Calculated properties

We ran r2SCAN meta-GGA on BaS$_{3}$O$_{9}$ [P2$_{1}$] and found that its electronic permittivity is 2.44, its ionic permittivity is 3.94, its refractive index is 1.56, its birefringence is 0.056, its reflectance below the gap is 0.048 and its electronic polarisability is 15.9 Å³ per formula unit.

When C2H4AgN5O5 [Cc, no. 9] is calculated with r2SCAN and r2SCAN+rVV10, the electronic permittivity is 2.88, the ionic permittivity is 2.68, the refractive index is 1.70, the birefringence is 0.163, the reflectance below the gap is 0.067 and the electronic polarisability is 15.1 Å³ per formula unit.

We ran r2SCAN meta-GGA on spinel MgSc$_{2}$Se$_{4}$ [Fd-3m] and found that its electronic permittivity is 6.61, its ionic permittivity is 8.02, its refractive index is 2.57, its birefringence is 0.000, its reflectance below the gap is 0.194 and its electronic polarisability is 27.1 Å³ per formula unit.

When Rb$_{3}$NpO$_{4}$(OH)$_{2}$·3H$_{2}$O [C2/c] is calculated with HSE06 hybrid DFT, the electronic permittivity is 2.53, the refractive index is 1.59, the birefringence is 0.084, the reflectance below the gap is 0.052 and the electronic polarisability is 21.2 Å³ per formula unit.

We ran HSE06 hybrid DFT on In$_{2}$Sn$_{3}$F$_{8}$ (indium tin fluoride) [C2/c] and found that its electronic permittivity is 3.21, its refractive index is 1.79, its birefringence is 0.153, its reflectance below the gap is 0.080 and its electronic polarisability is 28.8 Å³ per formula unit.

When CaAlH5 [P21/c] is calculated with HSE06 hybrid DFT, the electronic permittivity is 4.03, the refractive index is 2.01, the birefringence is 0.055, the reflectance below the gap is 0.112 and the electronic polarisability is 8.31 Å³ per formula unit.

We ran r2SCAN meta-GGA on Hg$_{2}$CdO$_{2}$(SeO$_{4}$) [P-1] and found that its electronic permittivity is 3.93, its ionic permittivity is 5.17, its refractive index is 1.98, its birefringence is 0.270, its reflectance below the gap is 0.108 and its electronic polarisability is 18.3 Å³ per formula unit.

We ran r2SCAN+U and HSE06 on Mg$_{3}$Ni$_{5}$O$_{8}$ (magnesium nickel oxide) [R-3m] and found that its electronic permittivity is 4.11, its ionic permittivity is 6.68, its refractive index is 2.03, its birefringence is 0.015, its reflectance below the gap is 0.115 and its electronic polarisability is 17.9 Å³ per formula unit.

When LaYO$_{2}$Te [I4mm] is calculated with r2SCAN meta-GGA, the electronic permittivity is 6.30, the ionic permittivity is 15.8, the refractive index is 2.51, the birefringence is 0.244, the reflectance below the gap is 0.185 and the electronic polarisability is 15.9 Å³ per formula unit.

We ran r2SCAN meta-GGA on Li4(OH)3Br [P21/m] and found that its electronic permittivity is 2.34, its ionic permittivity is 2.30, its refractive index is 1.53, its birefringence is 0.010, its reflectance below the gap is 0.044 and its electronic polarisability is 9.68 Å³ per formula unit.

We ran HSE06 hybrid DFT on Sr$_{4}$AsNTe [Cmcm] and found that its electronic permittivity is 6.54, its refractive index is 2.56, its birefringence is 0.074, its reflectance below the gap is 0.192 and its electronic polarisability is 31.9 Å³ per formula unit.

When BaYBS$_{4}$ [P2$_{1}$/m] is calculated with r2SCAN meta-GGA (remark: has imaginary modes), the electronic permittivity is 5.38, the refractive index is 2.32, the birefringence is 0.101, the reflectance below the gap is 0.158, the electronic polarisability is 22.0 Å³ per formula unit and the highest polar longitudinal frequency is 661 cm-1.

We ran HSE06 hybrid DFT on PrCrTeO6 [P-31c] and found that its electronic permittivity is 3.77, its refractive index is 1.94, its birefringence is 0.121, its reflectance below the gap is 0.102 and its electronic polarisability is 13.6 Å³ per formula unit.

When CsFe$_{3}$(SeO$_{3}$)$_{2}$F$_{6}$ [P-3m1] is calculated with HSE06 hybrid DFT, the electronic permittivity is 3.00, the refractive index is 1.73, the birefringence is 0.225, the reflectance below the gap is 0.072 and the electronic polarisability is 26.3 Å³ per formula unit.

We ran r2SCAN and r2SCAN+rVV10 on MgHgSn$_{2}$P$_{4}$ (magnesium mercury tin phosphide) [I-4] and found that its electronic permittivity is 10.5, its ionic permittivity is 3.30, its refractive index is 3.24, its birefringence is 0.001, its reflectance below the gap is 0.279 and its electronic polarisability is 36.2 Å³ per formula unit.

We ran HSE06 hybrid DFT on Y$_{2}$TeO$_{6}$ [P2$_{1}$2$_{1}$2$_{1}$] and found that its electronic permittivity is 3.57, its refractive index is 1.89, its birefringence is 0.014, its reflectance below the gap is 0.095 and its electronic polarisability is 13.1 Å³ per formula unit.